p(2×2)-O/Ir(111) (0.25 ML, fcc hollow), surface O atom (bonded to Ir, and to C of the adsorbate; 0.9 Å above the adsorbate-free surface's top heavy atom) beside intact adsorbed CF, surface concentration Γ = 0.98 nm⁻² by r2SCAN+rVV10 (remark: at best metastable, as a reacted form is lower; a bond of the surface opens) => O–Ir bond length 2.19 Å, distance from surface O to the bonded C atom of the adsorbate 1.25 Å